At the r2SCAN+rVV10 level, the etch step *RuCl + *Cl → RuCl2(g) (the Ru is an adatom, and takes Cl from the terrace) on Ru(0001) with 4.0 Cl per nm² on its terrace (1.01 nm² cell) (remark: not checked against measurements; a higher saddle may lie on the way) shows an activation energy of 0.51 eV. According to RPBE//r2SCAN+rVV10, the etch step (*Si)(*SiH)2SiH + NH3(g) → (*Si)(*SiH)SiH(NH2) + *SiH2 (NH3 breaking the Si-Si chain bond) on Si(110) with a monolayer of H (one on each outermost Si atom) (1.25 nm² supercell) (remark: r2SCAN+rVV10 missed its lab check on barriers) has an E_a (from the adsorbed state) of 2.14 eV, an energy of the transition state with respect to the infinitely separated reactants of 2.21 eV, an activation energy of the reverse reaction of 0.99 eV and an E_a,overall (largest value of later-state energy minus earlier-state energy) of 2.21 eV. According to ωB97M-V//r2SCAN+rVV10, the reaction Si3H8(g) + H* → SiH3* + Si2H6(g) (exchange with a surface group; the molecule's Si atom gives one of its own H atoms to the leaving group, and takes the surface's) at a surface Ge atom on H/Ge(001)-(2×1) (surface cell area 2.56 nm²) (remark: not checked against measurements; a higher saddle may lie on the way) has an E_a from the adsorbed state of 1.96 eV, an E_TS − E(separated reactants) of 1.34 eV, a reverse barrier height with respect to the products in their adsorbed state of 2.11 eV and a max(E_j − E_i) over all states i and later states j of the reaction path, including the desorbed state of 1.96 eV. At the HSE06-D3(BJ)//r2SCAN+rVV10 level, the etch step (*O)2SiF2 + H2S(g) → (*O)SiF2(SH) + *OH (H2S breaking the Si-O back bond) on α-quartz SiO2(0001) with a geminal silanol density of 9.7 nm⁻² (1.44 nm² supercell) (remark: r2SCAN+rVV10 missed its lab check on barriers; a higher saddle may lie on the way) shows an E_a (from the adsorbed state) of 2.10 eV, an energy of the transition state with respect to the infinitely separated reactants of 1.58 eV and an activation energy of the reverse reaction of 1.19 eV. At the ωB97M-V//r2SCAN+rVV10 with a CCSD(T) cluster correction level, the reaction SnH4(g) → SnH3* + H* (dissociative adsorption) at the two atoms of one dimer (bare Ge and bare Ge) on H/Si(001)-(2×1), H-covered everywhere but the reaction site (surface cell area 2.36 nm²) (remark: r2SCAN+rVV10 missed its lab check on barriers) shows an E_a from the adsorbed state of 0.18 eV, an E_TS − E(separated reactants) of -0.32 eV and a reverse reaction barrier of 1.99 eV. At the rev-vdW-DF2//r2SCAN+rVV10 level, the reaction O-H* + Hf(OtBu)4 → O-Hf(OtBu)3* + tBuOH (Hf(OtBu)4 = tetrakis(tert-butoxo)hafnium) on OH-terminated amorphous Ta2O5 (4.7 OH nm⁻²) (1.27 nm² surface unit cell) (remark: r2SCAN+rVV10 missed its lab check on barriers; a higher saddle may lie on the way; a lower path may exist; crowded by its periodic images; one patch of a glass that a learned potential made; the slab has a lower form) shows an activation barrier relative to the adsorbed state of 0.16 eV and an energy of the transition state with respect to the separated reactants of -1.86 eV. According to r2SCAN+rVV10, the reaction Si-H* + RuO4 → Si-(RuO4·H)* on H/4H-SiC(0001) (one H on every first-layer Si) (0.98 nm² surface unit cell) (remark: this method missed its lab check on barriers; on the hexagonally stacked one of this polytype's two terraces) has an activation barrier relative to the adsorbed state of 0.50 eV and an energy of the transition state with respect to the separated reactants of 0.22 eV. At the r2SCAN+rVV10 level, the reaction Hf(OiPr)4 → Hf(OiPr)3* + OiPr* (Hf(OiPr)4 = tetraisopropoxohafnium) on amorphous TiO2 with 4.1 OH per nm² (1.46 nm² cell) (remark: this method missed its lab check on barriers; a lower path may exist; one patch of a glass that a learned potential made) shows an activation barrier relative to the adsorbed state of 0.85 eV and an energy of the transition state with respect to the separated reactants of -2.18 eV. At the ωB97M-V//r2SCAN+rVV10 level, the reaction O-H* + Zr(NEtMe)4 → O-Zr(NEtMe)3* + HNEtMe (first ligand exchange) on hydroxylated monoclinic ZrO2(001), with 7.5 bridging OH per nm² (1.07 nm² cell) (remark: r2SCAN+rVV10 missed its lab check on barriers; crowded by its periodic images) shows an E_a from the adsorbed state of 0.13 eV, an E_TS − E(separated reactants) of -2.42 eV and a reverse barrier height with respect to the products in their adsorbed state of 0.37 eV. According to ωB97M-V//r2SCAN+rVV10, the reaction O-H* + BuCHCH2 → O-(BuCHCH2·H)* (BuCHCH2 = 1-hexene) on OH-terminated amorphous Al2O3 (7.2 OH nm⁻²) (1.11 nm² surface unit cell) (remark: r2SCAN+rVV10 missed its lab check on barriers; one patch of a glass that a learned potential made; the slab has a lower form) has an activation barrier relative to the adsorbed state of 1.83 eV and an energy of the transition state with respect to the separated reactants of 1.05 eV. At the rev-vdW-DF2//r2SCAN+rVV10 level, the reaction EtOH → C2H5O* + H* (by C-H scission, on the surface's metal atoms; EtOH = ethanol) on pristine TiN(100) (1.16 nm² surface unit cell) (remark: r2SCAN+rVV10 missed its lab check on barriers) shows an activation barrier relative to the adsorbed state of 1.79 eV and an energy of the transition state with respect to the separated reactants of 1.01 eV. At the optB88-vdW//r2SCAN+rVV10 level, the reaction CoCp(CO)2 → Co(C5H5)(CO)* + CO (CoCp(CO)2 = dicarbonyl(cyclopentadienyl)cobalt) on a-Si3N4 with 4.3 NH2/nm² and 4.3 NH/nm² (1.16 nm² surface unit cell) (remark: r2SCAN+rVV10 missed its lab check on barriers; a spin crossing wasn't calculated; its edge-sharing tetrahedra may be unusually reactive; its electronic state is in doubt; one patch of a glass that a learned potential made; the slab has a lower form) shows an activation barrier relative to the adsorbed state of 1.46 eV and an energy of the transition state with respect to the separated reactants of 0.65 eV.